Task: estimate the PET-OMAD-S (machine-learned potential) result for LaAg₅S₄ [C2/m, monoclinic].
Answer: Hill-averaged shear modulus GH 11.89 GPa, E_VRH 33.47 GPa, νH 0.407, isotropic aggregate VP 3.456 km s⁻¹, transverse elastic wave velocity in the polycrystal 1.366 km s⁻¹ and θD from the mean sound velocity 167.0 K

Q: What does M05 give for PbHg3SSe3 [P3m1] (remark: doubtful)?
A: The computed energy band gap is 1.81 eV.

Task: estimate the rSCAN result for TaCo [R-3m, rhombohedral].
Answer: magnetic moment 0.80 Bohr magnetons per atom

Task: estimate the PBEsol result for Zn₅Ir₆Al [Immm, orthorhombic] (-1% uniaxial strain parallel to [100]).
Answer: DOS within ~0.4 eV of EF 0.724 states/eV per atom, energy relative to the unstrained structure 1.143 meV atom⁻¹ and σ_uniaxial (tensile > 0) -2.719 GPa

Q: What does HSE06 give for Na4BaAs2 [R-3m] (+3% biaxial strain in the (10-10) plane)?
A: The electron effective mass is 0.11 m0.

Task: estimate the r2SCAN result for ZnPb3O4 [Amm2].
Answer: directional harmonic mean hole mass ⟨1/mh*⟩⁻¹ 1.708 m0 and median of the optical transition energies 4.855 eV

Q: What does LDA give for HgB₂C₈N₈ [P-3m1, trigonal]?
A: The computed minimum direct band gap is 4.574 eV.

Q: What does r2SCAN0 give for C₆H₁₈Cr₂N₁₂ [R-3, rhombohedral] (+1.6% uniaxial strain parallel to [1-100])?
A: The computed energy band gap is 6.07 eV.

Q: What does MGGAC give for MgCrF5 [C2/c] (spins parallel)?
A: The magnetic moment is 0.43 Bohr magnetons per atom.

Task: estimate the BLYP+D3(BJ) result for Mg₂SnSiAs₄ [I-4, tetragonal].
Answer: computed minimum direct band gap 1.153 eV

Task: estimate the PBEsol result for Ir₅NiSe₈ [F-43m, cubic].
Answer: DOS within ~0.4 eV of EF 0.513 states/eV per atom

Q: What does rVV10 give for C₃H₃BrN₂O₃ [P2₁/m, monoclinic] ((100)-plane biaxial strain: +0.5%)?
A: The cell volume per atom is 11.8 Å³/atom.